{"formula": "cubic Ir", "sg": "Fm-3m, no. 225", "case": "cleavage along a (111) plane doped with Hf at Ir sites, 3.91 Hf atoms/nm² (1 per 4 primitive surface cells), charge-neutral supercell, cleaved between atomic layers 2.22 Å apart", "xc": "r²SCAN", "remark": "not checked against measurements", "change in rigid work of separation per Hf atom relative to the pure crystal [eV]": 0.18, "peak tensile stress in unrelaxed cleavage [GPa]": 41.0, "relative change in peak traction with respect to the pure crystal [%]": -3.3}
{"formula": "cubic Mo", "sg": "Im-3m, no. 229", "case": "cleavage along a (100) plane doped with Hf at Mo sites, 2.52 Hf atoms/nm² (1 per 4 primitive surface cells), charge-neutral supercell, cleaved between atomic layers 1.58 Å apart", "xc": "r2SCAN+rVV10 on r2SCAN geometries", "remark": "not checked against measurements; r2SCAN probably overstates the clean faces' magnetism", "change in rigid work of separation per Hf atom relative to the pure crystal [eV]": -0.81, "σ_max of the rigid traction–separation curve (estimated at the r²SCAN peak position) [GPa]": 42.7, "relative change in peak traction compared with the pure crystal, estimated at the r2SCAN peak opening [%]": -4.3}